DFT results

According to PBEsol on HSE06 geometries, substitutional Pb on the Hf site in monoclinic hafnium oxide [P2$_{1}$/c, no. 14] (charge -1, spin 1/2, about C1 symmetry, nucleus: O with 2 Hf at 2.02 to 2.04 Å and 1 Pb at 2.29 Å, 2.29 Å from the atom with the most spin) (remark: this charge is never the stable one) has an isotropic ¹⁷O hyperfine coupling a of -17.6 MHz, an axial ¹⁷O hyperfine coupling b (A∥ = a + 2b) of -9.64 MHz, a quadrupole coupling eQVzz/h of ¹⁷O of 1.03 MHz and a net spin on the atom (in its Voronoi cell) of 0.064 electrons.
At the DD-PBE0 on HSE06 geometries level, Ca on Al's site next to interstitial H in alpha-Al2O3 [R-3c] (charge -1, spin 1/2, about C1 symmetry, nucleus: O with 3 Al at 1.81 to 1.93 Å, 1 H at 1.98 Å and 1 Ca at 2.08 Å, 1.98 Å from the atom with the most spin) (remark: this charge is never the stable one) shows an isotropic ¹⁷O hyperfine coupling a of -53.2 MHz, an axial ¹⁷O hyperfine coupling b (A∥ = a + 2b) of -9.43 MHz, a quadrupole coupling eQVzz/h of ¹⁷O of 3.67 MHz and a net spin on the atom (in its Voronoi cell) of 0.052 electrons.
At the PBEsol on HSE06 geometries level, a complex of substitutional Mg on the Zr site and substitutional Ta on the Zr site in monoclinic zirconia [P2$_{1}$/c, no. 14] (charge 0, spin 1/2, about C1 symmetry, nucleus: O with 3 Zr at 2.03 to 2.18 Å, 2.92 Å from the atom with the most spin) (remark: this charge is never the stable one) shows an isotropic ¹⁷O hyperfine coupling a of -2.58 MHz, an axial ¹⁷O hyperfine coupling b (A∥ = a + 2b) of -6.99 MHz, a quadrupole coupling eQVzz/h of ¹⁷O of -0.94 MHz and a net spin on the atom (in its Voronoi cell) of 0.044 electrons.
According to HSE06, a complex of substitutional F on the O site and substitutional Y on the Zr site in HZO [Pc, no. 7] (polar orthorhombic phase, Hf and Zr in alternate (001) planes, charge -1, spin 1/2, on the O site with 1 Hf and 2 Zr at a mean 2.11 Å, about C1 symmetry, nucleus: O with 2 Hf at 2.14 to 2.18 Å and 2 Zr at 2.14 to 2.18 Å, 2.18 Å from the atom with the most spin) (remark: this charge is never the stable one) has an isotropic ¹⁷O hyperfine coupling a of -1.96 MHz, an axial ¹⁷O hyperfine coupling b (A∥ = a + 2b) of -6.49 MHz, a quadrupole coupling eQVzz/h of ¹⁷O of -0.81 MHz, a field-gradient asymmetry η of 0.72, a net spin on the atom (in its Voronoi cell) of 0.078 electrons and a net p spin on the atom (in its PAW sphere) of 0.019 electrons.